Calculated properties

Calculations on O vacancy with 2 added H atoms near the amorphous SiO<sub>2</sub>/amorphous InGaZnO<sub>4</sub> interface (0.3 Å into the a-SiO<sub>2</sub> from interface 1) with HSE06 (remark: one site in one model; one charge is only metastable; this method missed its lab check) yield an E<sub>t</sub> − E<sub>v</sub> (+2/+1), a-InGaZnO<sub>4</sub> of 5.91 eV and an E<sub>t</sub> − E<sub>v</sub> (+2/0), a-InGaZnO<sub>4</sub> of 3.40 eV.